DFT results

Compound	Case	Functional	Remark	Result
the reaction Ir(CH2CHCHCH2)(Cp)* + O* → Ir(cyclo[CCHCHCHCH])(CH2CHCHCH2)* + OH* on Ir(211)	-	harmonic transition-state theory on r2SCAN+rVV10//rev-vdW-DF2	the same calculation in rev-vdW-DF2 missed its lab check on barriers; an adsorbate's ring lies on the surface, and has nearly left its metal; the barrier may be far too high, as the path may not begin at the reactant's lowest pose	log₁₀(k_−1/s⁻¹), reverse step, per site with θ = 1 for each reacting adsorbate, T = 300 °C -14.8
elementary step RhCl(PF3)* + * → Rh(PF3)* + Cl* on Rh(100)	-	harmonic transition-state theory on rev-vdW-DF2	this method missed its lab check on barriers; a ligand is bound by another atom than usual	log₁₀(k_−1/s⁻¹), reverse step, per site with θ = 1 for each reacting adsorbate, T = 300 °C 9.7
reaction Ru(PhEt)(chd)* → Ru(cyclo[C(CHCH3)CHCHCHCHCH])(chd)* + H* on Ru(10-11)	PhEt: ethylbenzene, chd: 1,3-cyclohexadiene	harmonic transition-state theory on optB88-vdW//rev-vdW-DF2	the same calculation in rev-vdW-DF2 missed its lab check on barriers; an adsorbate's ring lies on the surface, and has nearly left its metal	log₁₀(k_−1/s⁻¹), reverse step, per site with θ = 1 for each reacting adsorbate, T = 300 °C -20.3
SiH4(ads) → SiH3(ads) + H(ads) on Mo(321) at a Si precoverage of 5.4 nm⁻²	slab cell with a surface area of 1.11 nm²	harmonic transition-state theory on optB88-vdW//rev-vdW-DF2	the same calculation in rev-vdW-DF2 missed its lab check on clean surfaces' barriers; an adsorbed state may be short-lived	log₁₀(k_−1/s⁻¹), reverse step, per site with θ = 1 for each reacting adsorbate, T = 300 °C 5.7
the reaction Ni(EtCp)2* → Ni(cyclo[C(CHCH3)CHCHCHCH])(EtCp)* + H* on Al-terminated NiAl(100)	-	harmonic transition-state theory on optB88-vdW//rev-vdW-DF2	the same calculation in rev-vdW-DF2 missed its lab check on barriers; a bond is so stretched that an adsorbate may be little more than its pieces	log₁₀(k_−1/s⁻¹), reverse step, per site with θ = 1 for each reacting adsorbate, T = 300 °C -21.9
Si3H8(ads) → SiH3SiH2SiH2(ads) + H(ads) on iPr-amd-precovered (1.3 nm⁻²) Ni/Si-terminated NiSi(111)	1.54 nm² cell, iPr-amd: N,N'-diisopropylacetamidinate	harmonic transition-state theory on RPBE//rev-vdW-DF2	getting through the layer probably has a higher barrier	log₁₀(k_−1/s⁻¹), reverse step, per site with θ = 1 for each reacting adsorbate, T = 300 °C 6.9; log10 of the reactive sticking coefficient at 300 °C, neglecting site blocking by the layer -13.2